Simulation summary

## In7Te (#225)
DFT-PBEsol results
remark: doubtful: the k-mesh, or the interpolation on it, may be too coarse
density of states within about 0.2 eV of the Fermi level: 0.379 states/eV per atom

## AgLi2AsTe4 (I-42m)
DFT-r2SCAN results
density: 4.839 g/cm³
mean distance to the nearest neighbour: 2.652 Å
lattice constant a: 6.330 Å
lattice constant c: 12.11 Å
mean distance from the Li site to its 4 nearest neighbours: 2.695 Å

## SrBi2TiO6 (#146)
SevenNet-0 (machine-learned potential) results
formation energy: -2.13 eV per atom

## SiGe2P4 (P21/m)
PET-OMat-S (machine-learned potential) results
lowest optical phonon at the zone centre (negative if imaginary): -119.3 cm⁻¹

## CSe2 (carbon diselenide) (#136), pressure: 6 GPa
DFT (LDA) results
mean electron effective mass: 0.44 electron masses

## LaYAl2O6 (#123)
DFT-r2SCAN results
formation energy: -3.63 eV per atom

## β-Al2TiO5 (Cmcm), +2% uniaxial strain along [001], other dimensions held
DFT-r2SCAN results
hole mass (harmonic mean over directions): 1.095 m_e
energy relative to the unstrained cell: 3.443 meV/atom
uniaxial stress, positive in tension: 5.722 GPa

## Rb2SI4 (#139)
AM05 results
remark: doubtful
hole mass (harmonic mean over directions): 4.357 m_e

## TiCrNb2C4 (#12)
DFT-PBEsol results
lattice constant a: 10.01 Å
lattice constant b: 3.090 Å
lattice constant c: 5.309 Å
density: 6.852 g/cm³
mean distance to the nearest neighbour: 2.131 Å
β of the conventional cell: 99.92 °

## MnFe2SiGe (Pm)
DFT-r2SCAN results
formation energy: -0.10 eV per atom

## MoIr3 (P63/mmc), -0.5% biaxial strain in the (0001) plane
DFT-PBEsol results
energy relative to the unstrained cell: 1.760 meV/atom
mean in-plane stress, positive in tension: -3.861 GPa

## SbInPAs (#160)
vdW-DF-C09 results
remark: doubtful: the cells may differ in a second way, such as a distortion that only some of them made, so their differences needn't come from the stated change
density of states within about 0.2 eV of the Fermi level: 0.200 states/eV per atom
mean Fermi velocity: 4.729 10⁵ m/s

## SC16 gallium arsenide, (001) in-plane biaxial strain of +0.8%
GFN1-xTB (tight binding) results
energy relative to the unstrained cell: 0.986 meV/atom
mean in-plane stress, positive in tension: 0.871 GPa

## CeSb5 (C2/m)
BEEF-vdW results
formation energy: -0.24 eV per atom

## CdSe (cadmium selenide) (#194), initial space group C2/m
r2SCAN+D3(BJ) results
density: 5.862 g/cm³
mean distance to the nearest neighbour: 2.647 Å
lattice constant a: 4.585 Å
lattice constant c: 5.954 Å
shortest distance from Cd to another atom: 2.647 Å
measured: CdSe (hexagonal, P63mc): density 5684 kg/m³ (single crystal, 298 K)

## FeNi6Cu (P4/mmm)
PET-OMat-S (machine-learned potential) results
elastic constant C44: 127.8 GPa
Poisson's ratio (Hill average): 0.294
longitudinal speed of sound in a polycrystal: 5.854 km/s
transverse speed of sound in a polycrystal: 3.163 km/s
elastic Debye temperature: 473.0 K